Relaxed structures from a DFT study of Re at the (11-21)[1-100] symmetric tilt grain boundary in hcp Ru

They can include metastable forms and reference structures, such as a clean host or a free molecule. Learned potentials proposed many of the starting structures, and made any amorphous part.

A periodic cell (ReRu159), relaxed in r2SCAN with the first 28 atoms held:
160
Lattice="9.3673 0 0 -4.6836 8.9433 0 0 0 25.8807" pbc="T T T"
Ru 2.342 2.517 0
Ru 7.025 2.517 0
Ru 0 6.989 0
Ru 4.684 6.989 0
Ru 1.033 0.376 0.723
Ru 5.717 0.376 0.723
Ru -1.309 4.848 0.723
Ru 3.375 4.848 0.723
Ru 0.158 2.822 1.337
Ru 4.842 2.822 1.337
Ru -2.184 7.294 1.337
Ru 2.5 7.294 1.337
Ru 3.35 0.806 1.944
Ru 8.034 0.806 1.944
Ru 1.008 5.278 1.944
Ru 5.692 5.278 1.944
Ru 1.333 0.806 23.937
Ru 6.017 0.806 23.937
Ru -1.008 5.278 23.937
Ru 3.675 5.278 23.937
Ru -0.158 2.822 24.543
Ru 4.526 2.822 24.543
Ru -2.5 7.294 24.543
Ru 2.184 7.294 24.543
Ru 3.65 0.376 25.157
Ru 8.334 0.376 25.157
Ru 1.309 4.848 25.157
Ru 5.992 4.848 25.157
Ru 2.497 3.227 2.607
Ru 7.181 3.227 2.606
Ru 0.155 7.698 2.606
Ru 4.838 7.698 2.606
Ru 0.971 1.2 3.248
Ru 5.655 1.2 3.248
Ru -1.371 5.672 3.248
Ru 3.313 5.671 3.248
Ru 0.189 3.653 3.886
Ru 4.872 3.654 3.886
Ru -2.153 8.126 3.889
Ru 2.531 8.125 3.885
Ru 3.31 1.623 4.537
Ru 7.992 1.623 4.538
Ru 0.967 6.094 4.538
Ru 5.651 6.093 4.539
Ru 2.527 4.064 5.188
Ru 7.21 4.064 5.189
Ru 0.184 8.536 5.188
Ru 4.868 8.536 5.188
Ru 0.97 2.032 5.834
Ru 5.653 2.034 5.835
Ru -1.371 6.502 5.831
Ru 3.312 6.505 5.832
Ru 0.182 4.472 6.469
Ru 4.866 4.472 6.47
Ru -2.159 8.941 6.461
Ru 2.523 8.941 6.467
Ru 3.312 2.437 7.107
Ru 7.996 2.435 7.105
Ru 0.97 6.908 7.108
Ru 5.654 6.909 7.106
Ru 0.186 0.406 7.755
Ru 4.873 0.405 7.755
Ru -2.154 4.876 7.751
Ru 2.526 4.878 7.754
Ru 5.651 2.849 8.401
Ru 0.967 2.85 8.402
Ru -1.374 7.321 8.4
Ru 3.31 7.318 8.4
Ru 7.214 0.813 9.049
Ru 2.526 0.817 9.053
Ru 0.191 5.29 9.052
Ru 4.874 5.295 9.052
Ru -1.364 3.268 9.692
Ru 3.317 3.263 9.696
Ru -3.708 7.739 9.693
Ru 0.974 7.737 9.696
Ru 0.161 1.236 10.331
Ru 4.855 1.244 10.333
Ru -2.187 5.711 10.33
Ru 2.5 5.708 10.334
Ru 1.004 3.653 11
Ru 5.693 3.659 10.999
Ru -1.334 8.141 10.986
Ru 3.348 8.133 10.995
Re 2.499 1.646 11.609
Ru 7.183 1.646 11.603
Ru 0.155 6.118 11.604
Ru 4.857 6.128 11.59
Ru -1.31 4.098 12.222
Ru 3.4 4.117 12.23
Ru -3.64 8.573 12.24
Ru 1.038 8.567 12.222
Ru 4.67 1.955 12.942
Ru -2.345 6.423 12.941
Ru -0.031 1.965 12.96
Ru 2.321 6.43 12.952
Ru 1.307 4.095 13.66
Ru 5.98 4.097 13.66
Ru -1.04 8.56 13.654
Ru 3.631 8.568 13.657
Ru 2.182 1.642 14.271
Ru 6.874 1.65 14.281
Ru -0.154 6.119 14.276
Ru 4.518 6.119 14.273
Ru -1.007 3.667 14.892
Ru 3.673 3.662 14.89
Ru -3.355 8.134 14.89
Ru 1.33 8.139 14.892
Ru -0.161 1.244 15.544
Ru 4.519 1.24 15.548
Ru -2.506 5.712 15.549
Ru 2.182 5.714 15.549
Ru 1.365 3.271 16.188
Ru 6.049 3.268 16.189
Ru -0.978 7.739 16.188
Ru 3.708 7.741 16.187
Ru 2.15 0.814 16.833
Ru 6.832 0.816 16.832
Ru -0.193 5.289 16.83
Ru 4.491 5.288 16.826
Ru -0.969 2.847 17.479
Ru 3.713 2.846 17.481
Ru -3.314 7.318 17.482
Ru 1.371 7.318 17.481
Ru -0.189 0.404 18.132
Ru 4.497 0.405 18.131
Ru -2.53 4.876 18.13
Ru 2.154 4.876 18.131
Ru 1.368 2.437 18.776
Ru 6.053 2.438 18.775
Ru -0.973 6.909 18.774
Ru 3.711 6.908 18.774
Ru -0.185 4.469 19.411
Ru 4.499 4.469 19.41
Ru -2.527 8.942 19.409
Ru 2.157 8.941 19.411
Ru -0.973 2.034 20.048
Ru 3.711 2.034 20.047
Ru -3.314 6.505 20.047
Ru 1.368 6.505 20.047
Ru 2.155 4.064 20.693
Ru 6.838 4.064 20.693
Ru -0.188 8.536 20.693
Ru 4.496 8.536 20.692
Ru 1.374 1.622 21.342
Ru 6.057 1.622 21.342
Ru -0.968 6.094 21.342
Ru 3.715 6.094 21.342
Ru -0.19 3.652 21.995
Ru 4.494 3.652 21.995
Ru -2.532 8.124 21.995
Ru 2.152 8.124 21.995
Ru 3.71 1.2 22.633
Ru 8.394 1.2 22.633
Ru 1.369 5.671 22.633
Ru 6.052 5.672 22.633
Ru 2.184 3.226 23.274
Ru 6.868 3.226 23.274
Ru -0.158 7.698 23.273
Ru 4.526 7.698 23.273

A periodic cell (ReRu159), relaxed in r2SCAN with the first 28 atoms held:
160
Lattice="9.3673 0 0 -4.6836 8.9433 0 0 0 25.8807" pbc="T T T"
Ru 2.342 2.517 0
Ru 7.025 2.517 0
Ru 0 6.989 0
Ru 4.684 6.989 0
Ru 1.033 0.376 0.723
Ru 5.717 0.376 0.723
Ru -1.309 4.848 0.723
Ru 3.375 4.848 0.723
Ru 0.158 2.822 1.337
Ru 4.842 2.822 1.337
Ru -2.184 7.294 1.337
Ru 2.5 7.294 1.337
Ru 3.35 0.806 1.944
Ru 8.034 0.806 1.944
Ru 1.008 5.278 1.944
Ru 5.692 5.278 1.944
Ru 1.333 0.806 23.937
Ru 6.017 0.806 23.937
Ru -1.008 5.278 23.937
Ru 3.675 5.278 23.937
Ru -0.158 2.822 24.543
Ru 4.526 2.822 24.543
Ru -2.5 7.294 24.543
Ru 2.184 7.294 24.543
Ru 3.65 0.376 25.157
Ru 8.334 0.376 25.157
Ru 1.309 4.848 25.157
Ru 5.992 4.848 25.157
Ru 2.497 3.226 2.606
Ru 7.179 3.226 2.605
Ru 0.155 7.697 2.606
Ru 4.838 7.697 2.607
Ru 0.971 1.198 3.247
Ru 5.655 1.199 3.248
Ru -1.371 5.67 3.247
Ru 3.312 5.67 3.248
Ru 0.188 3.652 3.886
Ru 4.872 3.654 3.887
Ru -2.154 8.124 3.884
Ru 2.529 8.122 3.884
Ru 3.308 1.619 4.537
Ru 7.991 1.619 4.532
Ru 0.967 6.092 4.538
Ru 5.65 6.093 4.539
Ru 2.526 4.062 5.187
Ru 7.209 4.062 5.189
Ru 0.185 8.535 5.19
Ru 4.867 8.535 5.188
Ru 0.97 2.031 5.835
Ru 5.651 2.03 5.834
Ru -1.37 6.506 5.831
Ru 3.311 6.503 5.831
Ru 0.181 4.471 6.468
Ru 4.866 4.468 6.47
Ru -2.161 8.939 6.469
Ru 2.524 8.941 6.469
Ru 3.31 2.431 7.101
Ru 8.001 2.432 7.106
Ru 0.969 6.906 7.103
Ru 5.65 6.908 7.107
Ru 0.186 0.4 7.751
Ru 4.87 0.4 7.752
Ru -2.156 4.87 7.753
Ru 2.526 4.871 7.752
Ru 0.964 2.841 8.395
Ru 5.647 2.845 8.407
Ru -1.375 7.312 8.403
Ru 3.31 7.312 8.402
Ru 7.211 0.813 9.049
Ru 2.529 0.814 9.054
Ru 0.188 5.28 9.055
Ru 4.869 5.287 9.054
Re -1.373 3.259 9.702
Ru 3.318 3.266 9.697
Ru -3.715 7.734 9.688
Ru 0.969 7.735 9.696
Ru 0.161 1.242 10.33
Ru 4.839 1.238 10.332
Ru -2.186 5.712 10.338
Ru 2.498 5.71 10.336
Ru 1.008 3.658 11.002
Ru 5.685 3.657 10.99
Ru -1.333 8.133 10.997
Ru 3.349 8.136 10.993
Ru 2.5 1.644 11.611
Ru 7.179 1.638 11.616
Ru 0.159 6.115 11.603
Ru 4.842 6.117 11.603
Ru -1.299 4.097 12.23
Ru 3.379 4.094 12.234
Ru -3.648 8.561 12.224
Ru 1.026 8.552 12.216
Ru 0.003 1.95 12.939
Ru 4.699 1.952 12.931
Ru -2.346 6.426 12.946
Ru 2.338 6.427 12.945
Ru 1.291 4.1 13.653
Ru 5.982 4.098 13.659
Ru -1.043 8.573 13.661
Ru 3.639 8.572 13.661
Ru 2.176 1.653 14.283
Ru 6.865 1.657 14.29
Ru -0.162 6.125 14.28
Ru 4.523 6.123 14.278
Ru -1.01 3.668 14.897
Ru 3.674 3.666 14.89
Ru -3.352 8.137 14.886
Ru 1.332 8.139 14.887
Ru -0.156 1.246 15.549
Ru 4.526 1.246 15.549
Ru 2.182 5.717 15.547
Ru -2.501 5.718 15.551
Ru 1.367 3.273 16.191
Ru 6.047 3.276 16.192
Ru -0.976 7.745 16.19
Ru 3.708 7.746 16.189
Ru 2.15 0.819 16.828
Ru 6.833 0.82 16.829
Ru -0.191 5.293 16.829
Ru 4.491 5.292 16.828
Ru -0.969 2.851 17.48
Ru 3.714 2.851 17.481
Ru -3.312 7.322 17.481
Ru 1.373 7.322 17.48
Ru -0.188 0.407 18.131
Ru 4.497 0.408 18.13
Ru -2.529 4.88 18.131
Ru 2.155 4.879 18.131
Ru 1.37 2.44 18.775
Ru 6.054 2.44 18.776
Ru -0.972 6.912 18.775
Ru 3.712 6.912 18.775
Ru 2.158 0 19.412
Ru 6.842 0 19.412
Ru -0.184 4.472 19.412
Ru 4.5 4.472 19.412
Ru -0.972 2.035 20.048
Ru 3.711 2.036 20.047
Ru -3.314 6.507 20.048
Ru 1.369 6.508 20.048
Ru 2.155 4.066 20.692
Ru 6.839 4.066 20.693
Ru -0.187 8.538 20.692
Ru 4.497 8.538 20.693
Ru 1.374 1.624 21.342
Ru 6.057 1.624 21.342
Ru -0.968 6.096 21.342
Ru 3.716 6.096 21.342
Ru -0.19 3.654 21.995
Ru 4.494 3.654 21.994
Ru -2.532 8.126 21.995
Ru 2.152 8.125 21.995
Ru 3.711 1.201 22.633
Ru 8.395 1.201 22.633
Ru 1.369 5.673 22.633
Ru 6.053 5.673 22.633
Ru 2.184 3.227 23.274
Ru 6.868 3.227 23.274
Ru -0.158 7.698 23.274
Ru 4.526 7.698 23.274

A periodic cell (ReRu159), relaxed in r2SCAN with the first 28 atoms held:
160
Lattice="9.3673 0 0 -4.6836 8.9433 0 0 0 25.8807" pbc="T T T"
Ru 2.342 2.517 0
Ru 7.025 2.517 0
Ru 0 6.989 0
Ru 4.684 6.989 0
Ru 1.033 0.376 0.723
Ru 5.717 0.376 0.723
Ru -1.309 4.848 0.723
Ru 3.375 4.848 0.723
Ru 0.158 2.822 1.337
Ru 4.842 2.822 1.337
Ru -2.184 7.294 1.337
Ru 2.5 7.294 1.337
Ru 3.35 0.806 1.944
Ru 8.034 0.806 1.944
Ru 1.008 5.278 1.944
Ru 5.692 5.278 1.944
Ru 1.333 0.806 23.937
Ru 6.017 0.806 23.937
Ru -1.008 5.278 23.937
Ru 3.675 5.278 23.937
Ru -0.158 2.822 24.543
Ru 4.526 2.822 24.543
Ru -2.5 7.294 24.543
Ru 2.184 7.294 24.543
Ru 3.65 0.376 25.157
Ru 8.334 0.376 25.157
Ru 1.309 4.848 25.157
Ru 5.992 4.848 25.157
Ru 2.496 3.227 2.606
Ru 7.18 3.226 2.606
Ru 0.155 7.699 2.606
Ru 4.839 7.699 2.609
Ru 0.971 1.2 3.246
Ru 5.654 1.2 3.248
Ru -1.371 5.671 3.248
Ru 3.312 5.671 3.248
Ru 0.188 3.653 3.884
Ru 4.871 3.654 3.886
Ru -2.154 8.125 3.885
Ru 2.529 8.125 3.884
Ru 3.307 1.624 4.54
Ru 7.991 1.622 4.539
Ru 0.966 6.095 4.537
Ru 5.65 6.092 4.537
Ru 2.526 4.066 5.189
Ru 7.209 4.065 5.189
Ru 0.183 8.535 5.187
Ru 4.868 8.535 5.181
Ru 0.969 2.033 5.833
Ru 5.652 2.033 5.832
Ru -1.374 6.506 5.835
Ru 3.311 6.506 5.832
Ru 2.524 0 6.471
Ru 7.206 0.001 6.472
Ru 0.178 4.475 6.467
Ru 4.864 4.472 6.467
Ru 3.31 2.437 7.106
Ru 7.994 2.44 7.105
Ru 0.969 6.907 7.105
Ru 5.652 6.909 7.105
Ru 4.869 0.402 7.746
Ru -2.155 4.879 7.749
Ru 0.179 0.405 7.752
Ru 2.529 4.881 7.753
Ru 0.966 2.844 8.403
Ru 5.651 2.847 8.4
Ru -1.377 7.319 8.402
Ru 3.307 7.319 8.401
Ru 7.216 0.815 9.046
Ru 2.533 0.819 9.058
Ru 0.189 5.286 9.055
Ru 4.869 5.287 9.054
Ru -1.37 3.264 9.695
Ru 3.317 3.271 9.695
Ru -3.709 7.742 9.687
Ru 0.974 7.741 9.694
Re 0.163 1.239 10.339
Ru 4.838 1.244 10.333
Ru -2.184 5.716 10.337
Ru 2.503 5.715 10.328
Ru 1.006 3.662 11.001
Ru 5.69 3.665 10.996
Ru -1.333 8.139 10.993
Ru 3.346 8.141 10.995
Ru 2.507 1.65 11.598
Ru 7.173 1.651 11.613
Ru 0.151 6.124 11.604
Ru 4.842 6.126 11.6
Ru -1.307 4.095 12.221
Ru 3.38 4.1 12.224
Ru -3.644 8.562 12.229
Ru 1.031 8.566 12.223
Ru -0.005 1.958 12.947
Ru 4.686 1.955 12.947
Ru -2.333 6.414 12.935
Ru 2.331 6.424 12.948
Ru 1.305 4.092 13.665
Ru 5.99 4.096 13.663
Ru -1.043 8.565 13.66
Ru 3.648 8.563 13.662
Ru 2.178 1.641 14.276
Ru 6.87 1.647 14.274
Ru -0.157 6.119 14.28
Ru 4.52 6.115 14.278
Ru -1.009 3.665 14.89
Ru 3.674 3.658 14.887
Ru -3.351 8.132 14.893
Ru 1.334 8.135 14.888
Ru 2.186 5.711 15.549
Ru -0.159 1.238 15.555
Ru 4.524 1.239 15.551
Ru -2.5 5.711 15.55
Ru 1.368 3.267 16.189
Ru 6.052 3.267 16.189
Ru -0.973 7.739 16.189
Ru 3.709 7.739 16.189
Ru 2.154 0.816 16.829
Ru 6.835 0.814 16.83
Ru -0.19 5.287 16.83
Ru 4.493 5.286 16.828
Ru -0.969 2.846 17.482
Ru 3.715 2.846 17.481
Ru -3.31 7.317 17.481
Ru 1.373 7.317 17.48
Ru -0.186 0.403 18.13
Ru 4.498 0.403 18.131
Ru -2.528 4.875 18.13
Ru 2.156 4.875 18.131
Ru 1.371 2.436 18.775
Ru 6.055 2.436 18.776
Ru -0.971 6.908 18.775
Ru 3.713 6.907 18.775
Ru -0.183 4.468 19.412
Ru 4.501 4.468 19.412
Ru -2.525 8.94 19.412
Ru 2.159 8.94 19.411
Ru -0.971 2.032 20.048
Ru 3.712 2.033 20.048
Ru -3.313 6.504 20.048
Ru 1.37 6.504 20.047
Ru 2.156 4.063 20.693
Ru 6.84 4.064 20.693
Ru -0.186 8.535 20.692
Ru 4.498 8.535 20.693
Ru 1.374 1.622 21.343
Ru 6.058 1.622 21.342
Ru -0.967 6.093 21.342
Ru 3.716 6.093 21.342
Ru -0.189 3.652 21.995
Ru 4.494 3.652 21.995
Ru -2.531 8.124 21.995
Ru 2.152 8.124 21.994
Ru 3.711 1.2 22.633
Ru 8.395 1.2 22.633
Ru 1.369 5.671 22.633
Ru 6.053 5.671 22.633
Ru 2.185 3.226 23.274
Ru 6.869 3.226 23.274
Ru -0.157 7.697 23.274
Ru 4.527 7.697 23.274

A periodic cell (ReRu159), relaxed in r2SCAN with the first 28 atoms held:
160
Lattice="9.3673 0 0 -4.6836 8.9433 0 0 0 25.8807" pbc="T T T"
Ru 2.342 2.517 0
Ru 7.025 2.517 0
Ru 0 6.989 0
Ru 4.684 6.989 0
Ru 1.033 0.376 0.723
Ru 5.717 0.376 0.723
Ru -1.309 4.848 0.723
Ru 3.375 4.848 0.723
Ru 0.158 2.822 1.337
Ru 4.842 2.822 1.337
Ru -2.184 7.294 1.337
Ru 2.5 7.294 1.337
Ru 3.35 0.806 1.944
Ru 8.034 0.806 1.944
Ru 1.008 5.278 1.944
Ru 5.692 5.278 1.944
Ru 1.333 0.806 23.937
Ru 6.017 0.806 23.937
Ru -1.008 5.278 23.937
Ru 3.675 5.278 23.937
Ru -0.158 2.822 24.543
Ru 4.526 2.822 24.543
Ru -2.5 7.294 24.543
Ru 2.184 7.294 24.543
Ru 3.65 0.376 25.157
Ru 8.334 0.376 25.157
Ru 1.309 4.848 25.157
Ru 5.992 4.848 25.157
Ru 2.496 3.226 2.606
Ru 7.18 3.227 2.607
Ru 0.154 7.698 2.606
Ru 4.838 7.698 2.606
Ru 0.97 1.199 3.248
Ru 5.654 1.199 3.248
Ru -1.372 5.67 3.249
Ru 3.312 5.67 3.247
Ru 0.188 3.653 3.885
Ru 4.871 3.652 3.885
Ru -2.155 8.124 3.885
Ru 2.53 8.125 3.885
Ru 3.307 1.621 4.537
Ru 7.991 1.622 4.541
Ru 0.966 6.093 4.538
Ru 5.649 6.093 4.538
Ru 2.526 4.063 5.188
Ru 7.208 4.063 5.187
Ru 0.182 8.534 5.188
Ru 4.867 8.534 5.189
Ru 0.969 2.031 5.832
Ru 5.652 2.031 5.832
Ru -1.374 6.502 5.832
Ru 3.31 6.503 5.833
Ru 0.18 4.469 6.47
Ru 4.864 4.471 6.471
Ru -2.162 8.941 6.468
Ru 2.521 8.939 6.467
Ru 3.31 2.433 7.103
Ru 7.993 2.432 7.099
Ru 0.968 6.907 7.105
Ru 5.651 6.907 7.106
Ru 0.184 0.404 7.749
Ru 2.526 4.874 7.749
Ru 4.867 0.403 7.752
Ru -2.158 4.875 7.751
Ru 0.966 2.846 8.402
Ru 5.647 2.846 8.403
Ru -1.377 7.317 8.403
Ru 3.307 7.317 8.399
Ru 2.529 0.814 9.051
Ru 7.212 0.815 9.053
Ru 0.187 5.29 9.051
Ru 4.872 5.288 9.051
Ru -1.368 3.265 9.689
Ru 3.316 3.262 9.689
Ru -3.715 7.741 9.693
Ru 0.968 7.742 9.689
Ru 0.151 1.237 10.331
Ru 4.841 1.236 10.333
Ru -2.186 5.703 10.339
Ru 2.494 5.713 10.329
Ru 0.997 3.655 10.99
Ru 5.672 3.659 10.991
Ru -1.339 8.128 10.997
Ru 3.349 8.127 10.995
Ru 2.493 1.643 11.602
Ru 7.187 1.655 11.594
Ru 0.165 6.116 11.601
Ru 4.836 6.11 11.605
Re -1.288 4.101 12.238
Ru 3.373 4.093 12.219
Ru -3.667 8.566 12.207
Ru 1.039 8.571 12.224
Ru 0.013 1.957 12.943
Ru 4.665 1.954 12.947
Ru -2.355 6.444 12.946
Ru 2.353 6.431 12.934
Ru 5.984 4.099 13.648
Ru 1.312 4.105 13.664
Ru -1.028 8.565 13.667
Ru 3.646 8.572 13.662
Ru 6.859 1.646 14.271
Ru 2.196 1.651 14.276
Ru -0.169 6.112 14.284
Ru 4.531 6.132 14.282
Ru -1.01 3.66 14.885
Ru 3.674 3.669 14.897
Ru -3.348 8.146 14.891
Ru 1.33 8.137 14.884
Ru -2.5 5.716 15.546
Ru 2.182 5.72 15.549
Ru -0.159 1.245 15.552
Ru 4.529 1.245 15.553
Ru 1.369 3.274 16.182
Ru 6.052 3.271 16.186
Ru -0.972 7.745 16.192
Ru 3.711 7.744 16.191
Ru 2.152 0.821 16.828
Ru 6.836 0.819 16.826
Ru -0.19 5.29 16.827
Ru 4.494 5.291 16.83
Ru -0.969 2.847 17.487
Ru 3.716 2.849 17.483
Ru -3.309 7.321 17.478
Ru 1.374 7.323 17.481
Ru -0.184 0.405 18.132
Ru 4.498 0.406 18.133
Ru -2.528 4.878 18.13
Ru 2.155 4.879 18.129
Ru 1.371 2.439 18.776
Ru 6.054 2.439 18.774
Ru -0.971 6.91 18.775
Ru 3.713 6.911 18.775
Ru 2.16 -0.001 19.411
Ru 6.843 -0.001 19.411
Ru -0.182 4.471 19.413
Ru 4.501 4.471 19.412
Ru -0.971 2.036 20.045
Ru 3.712 2.035 20.049
Ru -3.313 6.507 20.047
Ru 1.371 6.506 20.047
Ru 2.156 4.066 20.693
Ru 6.84 4.066 20.692
Ru -0.186 8.537 20.692
Ru 4.498 8.537 20.692
Ru 1.375 1.624 21.342
Ru 6.059 1.624 21.342
Ru -0.967 6.095 21.342
Ru 3.717 6.095 21.343
Ru -0.19 3.653 21.994
Ru 4.495 3.653 21.995
Ru -2.531 8.125 21.995
Ru 2.153 8.125 21.994
Ru 3.712 1.2 22.633
Ru 8.395 1.2 22.634
Ru 1.37 5.673 22.633
Ru 6.054 5.672 22.633
Ru 2.185 3.226 23.274
Ru 6.869 3.226 23.274
Ru -0.157 7.698 23.274
Ru 4.526 7.698 23.274

A periodic cell (ReRu159), relaxed in r2SCAN with the first 28 atoms held:
160
Lattice="9.3673 0 0 -4.6836 8.9433 0 0 0 25.8807" pbc="T T T"
Ru 2.342 2.517 0
Ru 7.025 2.517 0
Ru 0 6.989 0
Ru 4.684 6.989 0
Ru 1.033 0.376 0.723
Ru 5.717 0.376 0.723
Ru -1.309 4.848 0.723
Ru 3.375 4.848 0.723
Ru 0.158 2.822 1.337
Ru 4.842 2.822 1.337
Ru -2.184 7.294 1.337
Ru 2.5 7.294 1.337
Ru 3.35 0.806 1.944
Ru 8.034 0.806 1.944
Ru 1.008 5.278 1.944
Ru 5.692 5.278 1.944
Ru 1.333 0.806 23.937
Ru 6.017 0.806 23.937
Ru -1.008 5.278 23.937
Ru 3.675 5.278 23.937
Ru -0.158 2.822 24.543
Ru 4.526 2.822 24.543
Ru -2.5 7.294 24.543
Ru 2.184 7.294 24.543
Ru 3.65 0.376 25.157
Ru 8.334 0.376 25.157
Ru 1.309 4.848 25.157
Ru 5.992 4.848 25.157
Ru 2.497 3.227 2.607
Ru 7.18 3.226 2.607
Ru 0.155 7.697 2.607
Ru 4.839 7.698 2.607
Ru 5.654 1.199 3.247
Ru -1.371 5.67 3.248
Ru 3.313 5.67 3.249
Ru 0.971 1.199 3.25
Ru 0.187 3.652 3.883
Ru 4.873 3.652 3.885
Ru -2.153 8.123 3.886
Ru 2.53 8.123 3.885
Ru 3.31 1.621 4.538
Ru 7.993 1.62 4.538
Ru 0.966 6.092 4.537
Ru 5.651 6.092 4.539
Ru 2.527 4.062 5.19
Ru 7.211 4.063 5.191
Ru 0.185 8.534 5.187
Ru 4.868 8.532 5.187
Ru 0.969 2.028 5.824
Ru 5.654 2.029 5.831
Ru -1.372 6.504 5.834
Ru 3.312 6.503 5.833
Ru 0.182 4.468 6.471
Ru 4.865 4.467 6.468
Ru -2.161 8.941 6.469
Ru 2.525 8.94 6.471
Ru 3.312 2.434 7.11
Ru 7.994 2.433 7.108
Ru 0.973 6.907 7.106
Ru 5.654 6.905 7.104
Ru 0.187 0.402 7.75
Ru 4.87 0.4 7.752
Ru -2.155 4.874 7.752
Ru 2.529 4.876 7.751
Ru 0.975 2.844 8.402
Ru 5.652 2.84 8.395
Ru -1.377 7.321 8.401
Ru 3.308 7.317 8.4
Ru 2.531 0.812 9.054
Ru 7.213 0.811 9.055
Ru 0.188 5.281 9.053
Ru 4.871 5.283 9.053
Ru -1.375 3.264 9.697
Ru 3.312 3.26 9.691
Ru -3.708 7.733 9.692
Ru 0.971 7.728 9.697
Ru 0.157 1.241 10.325
Ru 4.844 1.238 10.33
Ru -2.185 5.709 10.335
Ru 2.503 5.705 10.335
Re 1.005 3.653 10.992
Ru 5.694 3.658 10.995
Ru -1.338 8.132 10.99
Ru 3.348 8.132 10.998
Ru 2.491 1.649 11.616
Ru 7.18 1.641 11.609
Ru 0.154 6.109 11.62
Ru 4.842 6.118 11.603
Ru -1.309 4.085 12.219
Ru 3.398 4.101 12.239
Ru -3.651 8.558 12.216
Ru 1.038 8.568 12.223
Ru 0.015 1.945 12.926
Ru 4.69 1.951 12.936
Ru -2.335 6.424 12.936
Ru 2.345 6.433 12.937
Ru 1.285 4.112 13.651
Ru 5.972 4.096 13.66
Ru -1.043 8.571 13.66
Ru 3.639 8.569 13.658
Ru 2.176 1.656 14.285
Ru 6.858 1.651 14.285
Ru -0.168 6.13 14.29
Ru 4.517 6.122 14.281
Ru -1.01 3.665 14.883
Ru 3.67 3.668 14.883
Ru -3.352 8.138 14.885
Ru 1.331 8.139 14.889
Ru 4.524 1.246 15.548
Ru -2.501 5.716 15.547
Ru 2.185 5.722 15.55
Ru -0.159 1.246 15.55
Ru 1.364 3.274 16.193
Ru 6.049 3.273 16.192
Ru -0.978 7.748 16.192
Ru 3.708 7.745 16.189
Ru 2.148 0.821 16.828
Ru 6.833 0.82 16.828
Ru -0.194 5.292 16.828
Ru 4.49 5.291 16.827
Ru -0.973 2.852 17.48
Ru 3.712 2.85 17.482
Ru -3.312 7.322 17.479
Ru 1.371 7.322 17.481
Ru -0.189 0.408 18.129
Ru 4.496 0.408 18.131
Ru -2.53 4.88 18.13
Ru 2.154 4.88 18.131
Ru 1.369 2.441 18.774
Ru 6.053 2.44 18.775
Ru -0.972 6.912 18.775
Ru 3.711 6.912 18.775
Ru 2.157 0 19.411
Ru 6.841 0 19.412
Ru -0.184 4.472 19.411
Ru 4.5 4.472 19.411
Ru -0.973 2.036 20.048
Ru 3.71 2.036 20.047
Ru -3.315 6.507 20.047
Ru 1.369 6.507 20.048
Ru 2.154 4.066 20.693
Ru 6.838 4.066 20.693
Ru -0.187 8.538 20.692
Ru 4.497 8.538 20.692
Ru 1.373 1.624 21.342
Ru 6.057 1.624 21.342
Ru -0.968 6.096 21.342
Ru 3.715 6.096 21.342
Ru -0.19 3.654 21.995
Ru 4.494 3.654 21.994
Ru -2.532 8.126 21.994
Ru 2.152 8.126 21.994
Ru 3.711 1.201 22.633
Ru 8.394 1.201 22.633
Ru 1.369 5.673 22.633
Ru 6.053 5.673 22.633
Ru 2.184 3.227 23.274
Ru 6.868 3.227 23.274
Ru -0.158 7.698 23.274
Ru 4.526 7.698 23.274
